Calculated properties

monoclinic Ti₄Fe₂Ga₅ (space group P2/m, monoclinic) by r2SCAN -> bulk modulus B0 117 GPa
orthorhombic Ti₃AlN (space group Cmcm, orthorhombic) by r2SCAN -> plasma energy ħω_p 3.51 eV, root mean square (RMS) electron velocity on the Fermi surface 3.45 ×10⁵ m/s, electrical resistivity times electron MFP 14.4 ×10⁻¹⁶ Ω m², lowest plasma frequency ωp 1.78 eV, largest intraband plasma frequency 5.11 eV, resistivity × MFP along the best axis 7.27 ×10⁻¹⁶ Ω m²
CaZn2Cl6 (space group C2/m) by r2SCAN+rVV10 -> effective electron mass in the b direction 0.38 m_0, effective electron mass at 14° to the [101̄] direction 0.57 m_0, effective electron mass m*e (∥ [101]) 0.80 m_0
orthorhombic LaZn₂Al (space group Cmcm, orthorhombic) by r2SCAN -> reflectance (λ = 450 nm) 64 %, reflectance (λ = 550 nm) 62 %, reflectance (λ = 633 nm) 62 %, reflectance (λ = 650 nm) 62 %
cubic Sc₄AuAl₁₂ (space group Im3̄m, cubic) by r2SCAN -> E_form -0.45 eV atom⁻¹
triclinic Li₃Cu₂HP₄O₁₄ (space group P1̄, triclinic) by r2SCAN+U -> number of 2p electrons per oxygen atom in filled states 5.1, oxygen 2p band centre (filled states only, valence band top at zero) -2.99 eV
rhombohedral Li₇USe₆ (space group R3, rhombohedral) by r2SCAN -> average volume per atom 21.4 Å³ per atom
orthorhombic trimanganese carbide (space group Pnma, orthorhombic) by r2SCAN -> (ρλ)_max (worst transport axis) 21.0 ×10⁻¹⁶ Ω m², transport spin polarization -9 %
Sc2Ir3Zn (space group P-3m1) by r2SCAN -> reflectance (λ = 450 nm) 43 %, reflectance (λ = 550 nm) 52 %, reflectance (λ = 633 nm) 57 %, reflectance (λ = 650 nm) 59 %
Sc3Co2Ge3 (space group Cmcm) by r2SCAN -> bulk modulus B0 115 GPa
Zr6Ge2B (space group P-62m) by r2SCAN -> interband ε2 at 0.5 eV 47, interband ε2 at 0.75 eV 26, interband ε2 at 1 eV 21, interband ε2 at 1.25 eV 24, interband ε2 at 1.5 eV 30, interband ε2 at 2 eV 24
gillespite I (BaFeSi₄O₁₀) by r2SCAN+U -> net magnetic moment μ 0.25 Bohr magnetons per atom
tetragonal Mg₂IrPt₉ (space group P4/mmm, tetragonal) by r2SCAN -> Bader volume averaged over Mg sites 4.9 Å^3, Bader volume averaged over Ir sites 14.9 Å^3, Bader volume averaged over Pt sites 17.4 Å^3
tetragonal Ba₂InUO₆ (space group I4/m, tetragonal) by HSE06 -> calculated energy band gap 3.92 eV
tetragonal MgFeCrO₄ (space group P4₁22, tetragonal) by r2SCAN+U -> E_form -2.35 eV atom⁻¹
rhombohedral Sc₂Ni₁₅Cu₂ (space group R3̄m, rhombohedral) by r2SCAN -> number of 3d electrons per scandium atom in filled states 1.8, DOS-weighted average of E − EF over occupied Sc 3d states -2.54 eV, number of 3d electrons per nickel atom in filled states 8.8, DOS-weighted average of E − EF over occupied Ni 3d states -2.10 eV, number of 3d electrons per copper atom in filled states 9.8, DOS-weighted average of E − EF over occupied Cu 3d states -2.98 eV